Computed values

HfLa2SrO6 in R3, No. 146 / DFT (r2SCAN) / elastic stiffness constant C11: 227 GPa / elastic stiffness constant C12: 121 GPa / elastic stiffness constant C13: 68.3 GPa / elastic stiffness constant C33: 119 GPa / elastic stiffness constant C44: 48.6 GPa / elastic stiffness constant C14: 2.0 GPa